## IO2 (P21/c), scheme: MBD, parts: layers
HSE06 without dispersion (on r2SCAN+rVV10's structures) results
exfoliation energy per unit area from dispersion-uncorrected HSE06: 4.3 meV Å⁻²